First-principles data

Compound; Case; Method; Remark; Initial-state contribution to the In 1s binding energy shift from the average over In atoms in the defect-free film [eV]; Initial-state contribution to the In 1s binding energy shift, referenced to the same atom with no defect present [eV]
underdense amorphous InGaZnO4 of density 4.75 g/cm³; "In atom (bonded to 4 O; 3.83 Å from the defect) at an O vacancy holding one H (charge +1; as H on metal; the missing O was bonded to 3 In; nearest metals In at 2.0 Å, In at 2.2 Å, In at 2.3 Å, Ga at 3.2 Å and Zn at 3.6 Å)"; DFT (r2SCAN); "not checked against measurements; a learned potential made the glass; without the cell's charged background, about 0.2 eV higher per unit of positive charge; with the core hole its sign may differ"; 0.51; 0.15